Simulation summary

We ran PBEsol on sodium lithium tin chloride (NaLiSn4Cl10) (I422, #97) (at 4 GPa) and found that its theoretical VBM–CBM gap is 2.51 eV.
We ran LDA on titanium niobium cobalt silicide (Ti2NbCoSi4) (Pmmm, #47) and found that its theoretical VBM–CBM gap is 0.00 eV.
We ran HISS on zirconium indium nitride (Zr2InN) (P6_3/mmc, #194) (+1% uniaxial strain along [0001]) and found that its theoretical VBM–CBM gap is 0.00 eV.
We ran LDA on indium tin arsenide (In2SnAs) (P6_3/mmc, #194) and found that its theoretical VBM–CBM gap is 0.00 eV.
We ran HSE06 on plutonium dodecaboride (Fm-3m, #225) (+1% uniaxial strain along [001]) and found that its theoretical VBM–CBM gap is 0.00 eV.
In the lab, Cu2HgGeS4 (high-temperature orthorhombic, Pmn21) at ambient pressure shows a band gap of 1.6 eV. When wurtzite-stannite Cu2HgGeS4 (Pmn2_1, #31) (at 12 GPa) is calculated with PBEsol, the theoretical VBM–CBM gap is 0.51 eV.
When Al3VC2P2 (P-3m1, #164) (on the lattice of Ti3VC2P2) is calculated with HSE06, the theoretical VBM–CBM gap is 0.00 eV.
We ran SCAN on Pd4Au5 intermetallic (C2/m, #12) and found that its theoretical VBM–CBM gap is 0.00 eV.